## amorphous InGaZnO$_4$ with a low mass density of 5.53 g cm⁻³, O atom (bonded to 2 Ga and 1 Zn; 2.50 Å from the defect) at interstitial H (charge -1; as H on metal; nearest metals Ga at 1.5 Å, Ga at 2.5 Å, Ga at 2.6 Å, Zn at 3.2 Å and Ga at 3.4 Å)
LAK on r2SCAN geometries results
remark: such values missed their lab check; a learned potential made the glass; usually not the lowest form at this charge; includes a lasting rearrangement of the glass
¹⁷O QCC (C_Q): 5.28 MHz